Boltzmann equation in the hybrid HSE06 run on Ga2Al3Ge10P5 (Pmm2), temperature: 300 finished: κ_l,avg (HSE06, T = 300 K) = 25.9 W/(m K), HSE06-BTE phonon thermal conductivity at 300 K, minimised over all directions = 17.52 W/(m K), highest-to-lowest directional ratio of lattice thermal conductivity κ_l at 300 K obtained by solving the BTE with HSE06 = 1.99, phonon ⟨Γ/ω⟩ at 300 K (HSE06, BTE) = 0.44 %, coherence (tunnelling) conductivity normalised to total κ_L at 300 K (HSE06 + BTE) = 0.68 %
GGA-PBEsol run on ScTiTaWC4 (R3m, No. 160) finished: volume per atom = 11 Å³ per atom
r2SCAN+rVV10 run on TiNb2 (P21/m), (211) surface finished: work function = 4.6 eV
r²SCAN run on Sr3La2Al2O7(O2)2 (I4/mmm, No. 139) finished: volume per atom = 13 Å³ per atom
Boltzmann equation in PET-MAD, on a structure that the potential relaxed and DFT didn't run on CdAs2 (I4_122, No. 98), temperature: 300 finished: mean phonon thermal conductivity κ_ph at 300 K from the Peierls-Boltzmann equation with a learned interatomic potential = 3.10 W/(m K), κ_L along the highest-κ_L direction (BTE, MLIP, 300 K) = 4.23 W/(m K), phonon thermal conductivity κ_ph in the direction where it is lowest, from the Boltzmann equation with an ML potential at 300 K = 2.53 W/(m K), anisotropy factor κ_lat(max)/κ_lat(min) at T = 300 K from the BTE with MLIP force constants = 1.67, MLIP-BTE average κ_lat at 300 K with no isotope scattering = 3.12 W/(m K), average phonon linewidth-to-frequency ratio at 300 K from the Boltzmann transport equation with a machine-learned interatomic potential = 1.94 %
r²SCAN run on ZnMnS2 (I-42d, No. 122) finished: volume per atom = 20 Å³ per atom
PBEsol with the coupling to phonons run on Zr6ON2 (Pnnm, No. 58) finished: electronic specific heat coefficient γ = 23.27 mJ/(mol K²)
r²SCAN run on TlHf2V3O12 (R-3c, No. 167) finished: E_f = -2.9 eV atom⁻¹
r²SCAN run on TiRu7O16 (Immm) finished: ω_p,mid/ω_p,max (principal values) = 0.96, fraction of incident solar radiation absorbed by a flat surface = 62 %, daylight transmittance at a film thickness of 10 nm = 54 %, LSPR quality factor −ε′/ε″ (λ = 633 nm) = 0.00, R at 633 nm = 40 %, reflectance difference between polarizations at 633 nm = 10 points
r²SCAN run on Ru7IrO16 (Immm, No. 71) finished: volume per atom = 10 Å³ per atom
r²SCAN run on Cu2Pt4SiB2S10 (P222_1, No. 17), temperature: 300 finished: four-phonon scattering rate of heat-carrying phonons normalized to their total rate at 300 K (Boltzmann equation, r2SCAN functional) = 5.9 %, thermal-conductivity-weighted median phonon mean free path at 300 K from r2SCAN BTE calculations = 154.0 nm
r²SCAN run on MoSi2N4 (R3m, No. 160) finished: total magnetic moment per atom = 0.0 μB per atom
optB86b-vdW run on Ba16CuZn3Ga4N16 (Imm2, No. 44) finished: total magnetic moment per atom = 0.0 μB per atom
r²SCAN run on V4SiC3 (P63/mmc) finished: mass per unit volume = 5.52 g/cm³, formation energy with respect to competing phases = 66 meV per atom, cohesive energy per atom = 6.34 eV atom⁻¹, DOS at the Fermi level = 0.71 per eV per atom
r2SCAN with independent particles and HSE06's gap run on LiAgTiO3 (C2/m, No. 12), gap: HSE06, wavelength: 589, thickness: 500 finished: spread in the absorption edge across light polarizations = 0.08 eV, linear absorption coefficient at a wavelength of 589 nm = 0.00 per μm, maximum theoretical power conversion efficiency (PCE) of a solar absorber layer 500 nm thick = 2.5 %, ion-clamped dielectric constant within the independent-particle approximation (IPA) = 5.47, Abbe no. = 14.2
r2SCAN+rVV10 run on Cu3CrS3 (R-3, No. 148) finished: volume per atom = 15 Å³ per atom
strained cells' levels (r2SCAN, without spin-orbit coupling) run on ordered CdTe0.25Se0.75 (Pmm2, No. 25) finished: conduction-band deformation potential = 4.2 eV
r²SCAN run on Ga6O3N4 (Imm2), (010) surface finished: specific surface energy = 1.1 J m-2
r²SCAN run on LaPd2Cd3 (P6/mmm) finished: incompressibility = 89 GPa
strained cells' stresses (r2SCAN) run on SrLa2C6 (P2_1/c, No. 14), temperature: 900, bands: hse06, carriers: electrons, doping: 19 finished: longitudinal modulus C_L as entered in AMSET = 135 GPa
r²SCAN run on SrScInO4 (Pmc2_1, No. 26) finished: mass per unit volume = 5.73 g/cm³, formation energy with respect to competing phases = 13 meV per atom, cohesive energy per atom = 5.72 eV atom⁻¹
Meep, on r2SCAN+rVV10 with the gap of G0W0@r2SCAN run on Li3PS4 (Pmn2_1, No. 31), gap: G0W0, wavelength: 193, period: 100, width: 30, height: 150 finished: polarization extinction ratio (PER) of the wire grid at 193 nm = 11.9 dB, WGP transmittance at 193 nm = 28 %
r²SCAN run on Li6Mg2CdSi3Te12 (I-4, No. 82), (103) slab (remark: may be polar) finished: specific surface energy = 0.4 J m-2
r²SCAN run on rutile (TiO2) finished: theoretical electronic band gap = 2.2 eV [experiment: band gap 3.02 eV (rutile, direct)]